According to PBEsol, In substituting for Mo in WMoN2 [P3m1] (1 in 9) has a lattice parameter a of 2.949 Å, a lattice parameter c of 6.273 Å, an average distance from the dopant site to its 4 nearest neighbors of 2.371 Å and a relative change in volume per atom of 2.113 %.
According to WC, a neutral P antisite on the In site in InGaP₂ [P3m1] (36-atom host supercell, chemical potentials taken from the elemental phases) (remark: doubtful: it includes the strain energy of another functional's geometry) has a defect formation enthalpy ΔHf of 1.78 eV.
According to PBE, the (100) surface of TiSiO4 [Cmmm] (6.3 Å film) has an avg. NN distance rNN of 1.762 Å, a slab thickness d between the centres of the outermost atoms of 5.931 Å and a shortest interatomic distance of 1.656 Å.
According to LDA, the (100) facet of Ga₂AlSb₃ [Imm2] (thickness t = 8.8 Å) (remark: doubtful: it includes the strain energy of another functional's geometry) has a surface formation energy of 0.67 J m⁻².
At the r²SCAN level, the (001) surface of alpha-cristobalite SiO2 [P41212] (21.1 Å film) shows a surface formation energy of 2.21 J m⁻². Measurements on SiO2 (phase not stated) find a mean surface energy of 0.287 J/m².
According to LDA, CsGeBr₂Cl [Cm] (remark: doubtful) has an E_form of -1.56 eV/atom.
At the LDA level, LaIrSi3 [I4mm] shows a DOS within ~0.4 eV of EF of 0.328 states/eV per atom.
According to PBE, CoCuSi₄ [R-3m] has an E_form of -0.16 eV/atom.